We ran r2SCAN+rVV10 on the etch step (*O)3SiF + HF(g) → (*O)2SiF2 + *OH (HF breaking the Si-O back bond) on amorphous SiO2 slab carrying 4.1 F atoms per nm² of surface (site: Si, initial bonds: F 1.56 Å, O 1.61 Å, O 1.62 Å, O 1.64 Å, bond broken: 1.64 Å, cell area: 1.45 nm²) (remark: one patch of a glass that a learned potential made; one site of one small amorphous model; the surface is metastable, as it has a lower form) and found that its r(Si–F) (newly formed bond, product) is 1.57 angstrom and its r(O–H) (newly formed bond, product) is 0.96 angstrom.